Simulation summary

tetragonal Ge1 S1 Se1 Sr1 (P4/mmm)
functional: DFT-PBEsol
elastic constant C13: 16.97 GPa
elastic constant C33: 152.8 GPa
elastic constant C44: 17.12 GPa
ν_H: 0.267
polycrystalline longitudinal sound velocity: 4.654 km/s
shear sound speed (polycrystalline): 2.623 km/s

trigonal N1 Sc2 (P3̄m1)
functional: AM05
elastic constant C13: 30.89 GPa
elastic constant C33: 191.4 GPa
elastic constant C44: 4.56 GPa
ν_H: 0.357

rhombohedral Ba1 In1 Ir1 Zn1 (R3m)
functional: DFT-PBEsol
elastic constant C13: 39.45 GPa
elastic constant C33: 65.33 GPa
elastic constant C44: 17.66 GPa
direction-averaged Drude plasma frequency: 3.659 eV
Drude ħω_p (ab-plane component): 4.083 eV
c-axis unscreened plasma energy: 2.612 eV

rhombohedral Hf1 Na2 O6 Se1 (R3̄)
functional: HISS+SOC
elastic constant C13: 105.6 GPa
elastic constant C33: 296.9 GPa
elastic constant C44: 82.14 GPa
ν_H: 0.268
polycrystalline longitudinal sound velocity: 6.978 km/s
shear sound speed (polycrystalline): 3.928 km/s

Cd6ZnSe7 (R3m)
functional: DFT-PBEsol
elastic constant C13: 37.81 GPa
elastic constant C33: 88.09 GPa
elastic constant C44: 14.19 GPa
ν_H: 0.360
polycrystalline longitudinal sound velocity: 3.652 km/s
shear sound speed (polycrystalline): 1.707 km/s

tetragonal Fe1 Ga2 Te4 (P4̄2m)
functional: DFT-PBEsol
remark: not the ground state
elastic constant C13: 26.95 GPa
elastic constant C33: 51.05 GPa
elastic constant C44: 24.45 GPa
maximum spin magnetic moment on a single atom: 3.071 Bohr magnetons
ν_H: 0.281
polycrystalline longitudinal sound velocity: 3.243 km/s

trigonal ordered Cd₀.₁₂₅Zn₀.₈₇₅S₀.₇₅Se₀.₂₅ (P3m1)
functional: DFT-PBEsol
elastic constant C13: 44.07 GPa
elastic constant C33: 135.9 GPa
elastic constant C44: 24.89 GPa
ν_H: 0.318
polycrystalline longitudinal sound velocity: 4.903 km/s
shear sound speed (polycrystalline): 2.531 km/s

tetragonal Cu1 Ir2 Ru1 (P4/mmm)
functional: DFT-PBEsol
elastic constant C13: 220.3 GPa
elastic constant C33: 392.9 GPa
elastic constant C44: 191.3 GPa
direction-averaged Drude plasma frequency: 7.090 eV
Drude ħω_p (ab-plane component): 7.627 eV
c-axis unscreened plasma energy: 5.873 eV